Compound, Space group, System, Functional, Remark, Result
Mn4GeS8 (001), No. 216, slab thickness = 13.9 Å, DFT (r2SCAN), -, density of states within about 0.2 eV of the Fermi level 0.405 states/eV per atom; spin polarisation near the Fermi level 81.01 %; largest spin moment on one atom 3.893 μB
Au3Al2 (100), No. 62, slab thickness = 17.9 Å, BLYP, -, work function 3.86 eV
PdFe3CuNi2, No. 1, -, EAM (force field), -, bulk modulus 143 GPa
D019 Ti3Sn, -, "point defect Ag_Sn, 25% Ag substitution", HISS, "doubtful: the average over energy may be far from the value at the Fermi level itself, and can even change the other way", density of states within about 0.4 eV of the Fermi level 0.592 states/eV per atom
SrRuSn3, No. 107, -, DFT-PBEsol, -, formation energy -0.38 eV per atom
NiCo2Pt, P3m1, -, DFT (r2SCAN), -, net magnetic moment 1.16 μB per atom
Cu4Sn3Bi, No. 25, "point defect Cd_Bi, 1/4 substitution", DFT (r2SCAN), -, density of states within about 0.4 eV of the Fermi level 0.322 states/eV per atom
Zr2N2O (100), No. 139, slab thickness = 10.0 Å, hybrid DFT (HSE06), -, ionization potential 5.26 eV
Hf2ZrSe6, C2/m, "sheet, 1 layer", r2SCAN+D3(BJ), -, cleavage energy 0.34 J/m²
Nb3WMo2, -, "(001) film, approximately 14 Å thick, {110} in cubic notation, with tantalum replacing the outermost molybdenum", hybrid DFT (HSE06), -, calculated band gap 0.00 eV
KNa2CrO4 (100), No. 121, slab thickness = 11.5 Å, r2SCAN+rVV10, doubtful: it includes the strain energy of another functional's geometry, surface energy 0.58 J/m²
Au5Ag2, No. 2, "neutral point defect Au_Ag, supercell of 28 atoms, under silver-rich conditions", SevenNet-0 (machine-learned potential), -, formation energy 0.18 eV